When NbMn in Pm-3m is calculated with r²SCAN+DMFT at 600 K with a fixed double counting, the resistivity's change with a tenth of the assumed scattering rate is 89 %.
When HfTa3Ga2 in P-6m2 is calculated with r2SCAN, the theoretical band gap is 0.00 eV.
We ran r²SCAN+rVV10 on the (0001) surface of Bi2SnSe4 in R-3m and found that its surface energy is 0.15 J/m2.
We ran r2SCAN on Ti3Cu2O in P4132 and found that its formation energy is -1.03 eV/atom.
When UMn in Fd-3m is calculated with PBEsol, the bulk modulus is 168 GPa.
We ran r²SCAN+rVV10 on Bi16Se3 in R-3m and found that its formation energy is -0.11 eV/atom.
We ran PBE0 on ZnHfO3 in R-3 and found that its theoretical band gap is 6.42 eV.
When YMg2Pt in Cmcm is calculated with r2SCAN, the volume is 21.7 Å³/atom.